Computed values

Zn5Al2S8 in I-4m2, No. 119; PET-OMat-S (machine-learned potential) (remark: without LO-TO splitting); highest zone-center phonon frequency: 469 cm⁻¹
Ga2AlAsSb2 in P3m1; PET-OMat-S (machine-learned potential) (remark: without LO-TO splitting); highest zone-center phonon frequency: 317 cm⁻¹
Ta3Ti2 in I4/mmm, No. 139; PBEsol (remark: without LO-TO splitting); highest zone-center phonon frequency: 211 cm⁻¹
CuIn2SnBi in P3m1, No. 156; r2SCAN (remark: without LO-TO splitting); highest zone-center phonon frequency: 161 cm⁻¹
SrMg2H6 in P-31m, No. 162, (11-20) biaxial strain, ε = -1.5%; PBEsol (remark: without LO-TO splitting); highest zone-center phonon frequency: 1341 cm⁻¹
RbScGeCl6 in P312, No. 149, (10-10) in-plane biaxial strain of -2.25%, no out-of-plane cell relaxation; HSE06 (remark: without LO-TO splitting); highest zone-center phonon frequency: 313 cm⁻¹
NaZr2BiTe2 in R-3m, No. 166, at 4.5 GPa; PBEsol (remark: without LO-TO splitting); highest zone-center phonon frequency: 216 cm⁻¹
RuRhAu2 in I-4m2, No. 119; LDA (remark: without LO-TO splitting); highest zone-center phonon frequency: 212 cm⁻¹
Ti3Rh5 in P4/mmm, No. 123; PBEsol (remark: without LO-TO splitting); highest zone-center phonon frequency: 288 cm⁻¹
HgSb2S4 in C2/m, No. 12; PET-OMat-S+D3(BJ) (machine-learned potential) (remark: without LO-TO splitting); highest zone-center phonon frequency: 347 cm⁻¹
TaAlSeCl4 in C2, No. 5, keeping the TaGaSeCl4 lattice; PBEsol (remark: without LO-TO splitting); highest zone-center phonon frequency: 356 cm⁻¹
BeCuGaS3 in Cm, on the lattice of BeCuGaSe3; revPBE0+SOC (remark: without LO-TO splitting); highest zone-center phonon frequency: 484 cm⁻¹